DFT (LDA) predicts that perovskite BiAlO3 (stress-free, space group R3c, pseudocubic axes a ≤ b ≤ c) (remark: the same calculation in r2SCAN+rVV10 missed its lab check; the cell is polar, so this may be a frozen ferroelectric's response) has a soft-mode share of the ionic permittivity along b of 0.27 and a soft-mode share of the ionic permittivity along c of 0.27. DFT (LDA) predicts that rutile TiO2 with 2 Y for Ti and 1 O vacancy in 8 formula units (lowest arrangement found, (110) film clamped to the lattice of IrO2, space group P1, the ideal rutile cell's axes a ≤ b) (remark: the same calculation in r2SCAN+rVV10 missed its lab check; the rutile cell may be better seen as another phase, as it has trigonal-prismatic sites; the rutile cell is partly reconstructed; functionals disagree on how polar it is; for one orientation of the dopants; the film keeps a shear from its dopants' order; the cell is polar, so this may be a frozen ferroelectric's response; r2SCAN+rVV10 missed a lab check of how strain shifts anatase's soft mode; undoped rutile TiO2 comes out much too soft) has a soft-mode share of the ionic permittivity along b of 0.10.